pair of bare Pt(111) and, as its reference, amorphous HfO$_2$ with 6.7 OH/nm², initial uptake of MoO2Cl2 after the inhibitor acetylacetone (enol) (100 Pa; a full layer wherever it stays), precursor partial pressure 10 Pa by transition-state theory on r2SCAN+rVV10 (no better than guessing on published processes) (remark: this method missed its lab check on sticking probabilities; first steps on ideal surfaces, not a film's selectivity; one patch of a glass that a learned potential made; the limits are for a further step that takes 1 s or no time; this approach missed its lab check on selectivity; uptake on HfO2 is rough; uptake on Pt(111) may be too high) => lower limit of log10 of the uptake rate on Pt(111) over that on HfO2 (250 °C) -1.4, lower limit of log10 of the uptake rate on Pt(111) over that on HfO2 (400 °C) -3.8, upper limit of log10 of the uptake rate on Pt(111) over that on HfO2 (250 °C) 6.7, upper limit of log10 of the uptake rate on Pt(111) over that on HfO2 (400 °C) 5.6